Relaxed structures from a DFT study of an extra H atom in amorphous Ru37Ta37N26

They can include metastable forms, forms that only their symmetry keeps from distorting, and reference structures, such as a clean host or a free molecule. Many lattices were held, and may come from another functional. Learned potentials proposed many of the starting structures, and made any amorphous part.

A cell of the glass with one added H atom (1 H, 28 N, 40 Ru and 40 Ta atoms), relaxed in r2SCAN:
109
Lattice="11.3928 -0.431 -0.1906 -0.4366 11.1697 0.1315 -0.1935 0.1338 11.4215" pbc="T T T"
Ru 6.856 1.897 -0.037
Ru 9.559 2.565 -0.021
N 9.263 4.621 0.102
Ru 1.572 7.791 0.116
Ta 2.668 2.232 0.265
N 9.868 10.419 0.317
Ta 10.664 8.376 0.576
Ru 4.181 8.784 0.56
H 6.131 5.94 0.836
Ta 11.2 1.009 0.948
N 7.365 9.379 0.935
N 1.231 9.768 0.875
Ru 0.453 3.817 1.585
Ru 6.216 4.346 1.562
Ru 5.668 10.716 1.581
Ru 4.933 1.959 1.688
N 10.061 6.732 1.691
Ru 8.14 7.53 1.737
Ru 2.968 10.951 1.672
Ru 3.486 4.132 1.869
Ta 8.21 1.566 2.096
Ta 9.167 4.759 2.102
Ru 5.627 6.99 2.133
Ru 3.002 6.843 2.192
Ta 8.907 10.043 2.216
Ta 0.57 6.237 2.333
N 10.851 9.256 2.638
Ru 2.031 1.916 2.841
N 10.175 0.71 2.855
Ta 1.524 9.034 2.896
N 7.572 -0.244 3.025
Ru 4.192 9.027 3.107
N 8.961 3.133 3.334
Ru 6.802 3.111 3.626
Ta 9.81 7.653 3.746
Ta 10.951 2.538 3.805
Ta 6.731 8.864 3.769
Ta 0.492 0.111 3.901
Ta 5.729 0.564 3.9
Ru 7.43 6.053 3.912
Ru 1.961 4.393 3.953
Ta 4.68 5.504 3.961
Ru 4.147 2.725 4.128
N 0.454 7.563 4.115
Ru 3.129 -0.009 4.435
N 8.817 9.411 4.424
Ru 11.019 5.321 4.534
Ta 8.904 0.294 4.842
Ta 2.177 6.763 5.025
Ta 8.604 4.159 5.217
N 11.129 0.908 5.343
Ta 4.258 8.839 5.438
N 10.701 3.657 5.596
N 4.244 6.723 5.599
Ta 1.957 1.958 5.722
Ru 1.008 9.176 5.722
Ru 5.819 4.011 5.76
N 6.385 8.577 5.848
Ru 6.114 10.619 6.224
Ru 7.343 2.013 6.319
Ta 6.509 6.458 6.311
Ru 9.253 6.52 6.346
Ru 4.672 1.515 6.424
Ru 3.305 3.948 6.421
Ta 8.401 8.85 6.438
N 10.572 8.506 6.558
Ta 10.023 2.237 6.916
Ta 0.824 5.063 7.041
N 1.663 6.932 7.044
Ta 2.809 10.565 7.145
Ta -0.415 11.021 7.147
Ru 8.778 0.135 7.398
N 1.707 0.756 7.497
Ta 3.704 6.63 7.624
N 3.865 8.73 7.554
Ru 7.809 4.561 7.741
N 1.742 3.394 7.916
Ru 5.977 8.688 8.225
Ta 5.587 3.458 8.301
Ta 3.153 1.828 8.534
Ru 10.262 4.764 8.502
Ta 6.201 0.51 8.557
Ta -0.412 8.386 8.676
N 10.128 2.639 8.893
Ta 8.218 6.872 8.9
Ru 7.998 2.218 9.043
Ru 3.128 4.46 9.093
Ru 8.688 9.35 9.108
N 10.811 9.996 9.05
Ru 5.592 5.959 9.161
Ru 1.597 6.711 9.229
N 3.105 10.918 9.275
N 1.436 8.74 9.544
Ta 10.39 0.645 9.594
Ta 3.506 8.85 9.588
N 6.696 10.061 9.618
Ta 0.671 3.652 9.766
N 9.739 7.629 10.234
N 7.095 6.609 10.544
Ta 1.34 10.699 10.497
N 0.896 1.521 10.576
Ru 4.41 0.821 10.73
Ta 7.269 4.53 10.734
Ta 10.625 5.753 10.767
Ru 4.671 3.591 10.883
Ta 6.28 8.437 10.88
Ta 8.112 -0.032 10.969
Ta 4.017 6.237 11.259
Ru 1.772 5.26 11.414

A cell of the glass with one added H atom (1 H, 28 N, 40 Ru and 40 Ta atoms), relaxed in r2SCAN:
109
Lattice="11.2537 -0.0185 0.0531 -0.0198 11.4927 -0.0211 0.05 -0.0218 11.5057" pbc="T T T"
Ta 4.557 1.563 0.105
Ru 5.942 3.739 0.112
Ru 10.392 1.594 0.248
Ta 2.143 6.798 0.158
N 0.255 5.986 0.402
Ru 8.767 10.791 0.486
Ru 7.639 1.595 0.574
Ta 0.604 3.952 0.709
Ta 9.425 6.058 0.817
Ru 4.159 5.54 1.065
Ru 2.146 1.967 1.242
Ru 10.469 8.684 1.198
Ru 2.049 9.033 1.24
Ta 7.701 8.369 1.281
Ta 4.711 8.134 1.53
Ru 4.114 10.686 1.519
N 5.818 0.612 1.566
Ru 9.215 3.59 1.606
Ta 0.7 11.475 1.883
Ru 4.307 3.151 2.189
Ru 6.767 4.989 2.322
Ru 0.521 6.681 2.333
N 8.069 6.622 2.423
Ru 6.831 10.624 2.351
Ru 9.156 0.921 2.602
Ta 6.673 2.372 2.823
Ru 11.197 2.446 2.938
Ru 2.17 4.499 2.871
Ru 9.292 9.973 3.021
Ru 2.999 7.101 3.171
Ru 4.863 0.666 3.509
Ta 0.645 8.951 3.555
Ru 2.51 10.572 3.725
Ta 2.348 1.921 3.789
Ta 9.475 7.008 3.836
Ta 6.443 7.181 3.794
Ru 4.863 9.372 3.788
Ru 10.944 4.837 3.929
Ta 4.578 4.923 3.955
Ru 8.858 3.328 4.12
Ru 11.249 -0.02 4.486
Ru 7.427 9.444 4.688
N 7.082 2.381 4.903
Ta 8.31 0.677 5.061
N 3.74 0.885 5.177
Ta 1.929 4.542 5.334
Ru 9.992 9.209 5.323
N 5.594 6.141 5.366
Ru 0.729 7.125 5.447
Ta 3.159 8.253 5.434
Ta 7.164 4.642 5.523
Ta 10.817 2.407 5.673
N 1.624 2.563 5.74
Ta 5.208 2.468 5.801
N 3.931 4.046 5.858
Ta 4.977 10.816 6.035
Ru 8.254 7.211 6.14
N 6.944 11.011 6.077
N 2.54 6.36 6.24
Ru 1.136 9.765 6.225
Ta 2.076 0.656 6.343
Ta 10.268 5.351 6.334
Ru 5.655 8.059 6.313
N 9.181 1.572 6.676
Ru 10.151 11.328 6.926
Ta 4.387 5.761 7.008
N 8.33 5.343 7.106
N 6.413 3.555 7.199
Ta 8.037 9.74 7.257
N 5.084 1.072 7.406
N 10.635 3.613 7.462
Ta 8.549 3.253 7.653
Ta 10.555 8.236 7.714
Ru 3.615 9.202 7.962
H 1.488 4.923 8.134
Ta 1.684 6.791 8.076
N 8.38 7.904 8.219
N 2.14 0.866 8.285
N 10.714 6.251 8.321
N 9.959 10.118 8.64
Ta 0.805 10.751 8.684
Ta 5.966 8.258 8.809
Ta 5.835 2.303 8.85
Ta 3.967 -0.005 8.971
Ru 5.959 4.972 8.972
N 7.894 1.922 9.125
Ta 8.535 6.078 9.095
Ta 11.116 4.447 9.259
N 7.274 9.903 9.274
Ta 9.25 0.402 9.562
Ru 3.785 6.742 9.565
N 3.856 2.289 9.683
N 11.121 1.01 9.82
Ru 1.675 8.793 9.921
N 5.65 0.55 10.092
Ta 1.82 1.798 10.075
Ru 11.019 6.927 10.237
Ta 9.055 8.879 10.174
N 1.549 3.826 10.259
Ta 3.678 4.258 10.366
Ta 8.301 3.516 10.517
Ru 4.059 9.134 10.713
Ta 6.397 10.456 10.985
N 10.234 3.598 11.107
Ta 6.274 6.251 11.118
N 8.181 7.143 11.081
Ru 11.227 10.479 11.232
Ru 2.489 11.098 11.18
N 5.995 8.359 11.277

A cell of the glass with one added H atom (1 H, 28 N, 40 Ru and 40 Ta atoms), relaxed in r2SCAN:
109
Lattice="11.3825 -0.1614 0.2602 -0.1592 11.4603 0.1303 0.2565 0.1327 11.1428" pbc="T T T"
N 0.471 8.105 0.215
Ta 0.074 6.088 0.333
Ru 4.965 3.772 0.406
Ru 7.629 6.757 0.648
Ru 9.75 8.202 0.591
Ta 7.666 9.832 0.571
Ru 2.161 11.206 0.766
N 4.563 5.863 1.039
Ta 2.271 8.709 1.15
Ru 8.919 4.707 1.333
Ta 4.476 1.508 1.546
Ta 10.86 10.774 1.454
Ta 1.431 2.109 1.628
N 5.978 10.027 1.828
N 8.79 11.344 1.769
Ta 2.744 5.335 1.924
Ta 9.577 1.966 2.173
Ru 6.908 2.972 2.156
Ru 11.302 3.917 2.292
Ru -0.035 8.194 2.296
Ta 7.063 0.377 2.355
N 2.835 0.466 2.435
Ta 6.113 5.558 2.364
Ru 4.21 7.705 2.469
Ru 6.749 8.389 2.932
Ru 8.942 6.946 2.953
Ru 9.142 9.665 3.028
Ru 4.253 3.428 3.116
Ta 4.281 10.278 3.143
Ru 1.511 10.272 3.201
Ru 0.028 6.022 3.635
Ru 8.736 4.341 3.739
Ru 10.846 0.493 3.851
N 2.139 5.612 3.893
Ru 1.657 3.572 4.001
Ta 2.2 7.721 4.025
Ta 2.89 1.208 4.328
Ru 8.163 1.636 4.301
Ru 5.442 1.317 4.385
Ru 4.196 5.816 4.547
N 0.834 1.761 4.674
Ru 6.748 10.534 4.681
Ta 6.359 3.695 4.778
Ru 6.96 6.192 4.913
N 2.783 10.556 4.902
Ta 10.889 8.814 5.007
Ta 10.495 2.914 5.112
Ru 8.278 8.445 5.136
Ta 5.397 8.076 5.169
Ru 3.81 3.301 5.789
Ta 9.749 5.976 5.796
N 1.222 8.365 5.846
N 9.059 4.097 5.857
Ta 9.045 11.053 5.896
Ta 1.91 5.232 5.963
Ta 4.506 10.711 6.221
N 10.868 10.341 6.466
Ru 2.998 7.518 6.592
Ta 1.534 10.346 6.551
Ta 1.377 2.184 6.662
N 0.076 5.658 6.708
Ta 6.767 1.506 6.839
N 5.675 3.442 6.829
Ru 7.486 4.424 7.125
Ta 4.875 5.502 7.135
N 8.701 0.948 7.154
N 10.977 2.846 7.223
Ru 6.795 9.597 7.171
Ta 7.45 7.092 7.399
Ru 3.712 1.26 7.524
Ta 0.164 7.601 7.49
N 3.345 9.56 7.495
Ru 9.495 8.965 7.574
N 9.467 6.862 7.727
N 1.689 0.586 7.84
H 2.119 5.218 8.056
Ru 2.764 3.7 8.361
N 3.643 6.823 8.444
Ta 9.504 2.286 8.539
N 7.511 2.828 8.546
Ta 0.286 4.497 8.459
Ta 4.893 8.564 8.535
N 1.02 9.277 8.529
Ru 5.595 0.05 8.726
Ta 5.439 3.073 8.915
Ta 8.143 11.058 8.929
N 10.434 0.46 9.147
Ta 2.592 10.674 9.222
N 0.227 6.481 9.318
N 9.64 4.24 9.418
Ru 6.609 5.867 9.507
Ta 2.049 7.63 9.558
Ru 7.824 8.433 9.669
Ta 0.879 1.496 9.777
Ta 9.478 6.363 9.761
Ta 10.709 9.939 9.752
Ta 4.099 5.578 10.034
Ru 3.569 1.873 10.247
N 3.462 8.947 10.332
N 6.67 11.036 10.395
Ta 7.846 3.808 10.575
N 0.931 10.951 10.559
Ru 9.475 0.857 10.897
Ru 6.51 1.479 10.922
Ru 10.751 3.353 10.969
Ru 1.968 3.946 10.969
N 2.372 6.078 11.073
Ru 5.614 7.671 11.181
Ta 4.971 10.169 11.215
